Task: estimate the DFT (PBEsol) result for BaPd₅ (P6/mmm).
Answer: product λ⟨ω²⟩ of EPC constant and mean square phonon frequency 60 meV² and electron-phonon-coupling-weighted log-average phonon energy 10.2 meV

Task: estimate the DFT (PBEsol) result for Y₂PI₂ (R-3m).
Answer: product λ⟨ω²⟩ of EPC constant and mean square phonon frequency 93 meV² and electron-phonon-coupling-weighted log-average phonon energy 17.0 meV